PH$_4$Br [P4/nmm, tetragonal], neutral bromine-site vacancy, periodic cell with 48 atoms by LDA (remark: doubtful) -> cell spin magnetic moment 0.481 μB, highest spin magnetic moment among all atomic sites 0.036 μB
Ga$_4$Fe [Im-3m, cubic], neutral iron-site vacancy, periodic cell with 25 atoms by r2SCAN -> electronic density of states near the Fermi level (within about 0.4 eV) 0.414 states/eV per atom, spin polarisation of the electronic states near the Fermi level 13.67 %, cell spin magnetic moment 4.913 μB, highest spin magnetic moment among all atomic sites 1.819 μB
AuK$_5$I$_4$ [I4/mmm, tetragonal], (1 1 0) face, 13.9 Å thick film by LDA (remark: doubtful: it includes the strain energy of another functional's geometry) -> specific surface energy 0.16 J/m2
ScBi2SeS3Cl [Cm] by LDA (remark: doubtful: it includes the strain energy of another functional's geometry) -> formation energy per atom -1.15 eV atom⁻¹
IrCo [R3m] by r2SCAN (remark: not the ground state) -> lattice parameter a 2.655 Å, lattice constant c 50.49 Å
SnAg$_3$La$_4$ [I4/mmm, tetragonal] by r2SCAN -> electronic density of states near the Fermi level (within about 0.2 eV) 1.020 states/eV per atom
Zr$_5$Sc$_4$ [I4/mmm, tetragonal], molybdenum-on-zirconium substitution (next to 4 Sc and 8 Zr), on 1 of 15 sublattice sites by PBEsol -> electronic density of states near the Fermi level (within about 0.4 eV) 1.388 states/eV per atom
IrPTe [Pbca, orthorhombic], (0 0 1) face, 18.3 Å thick film by rev-vdW-DF2 (remark: doubtful: it includes the strain energy of another functional's geometry) -> specific surface energy 0.93 J/m2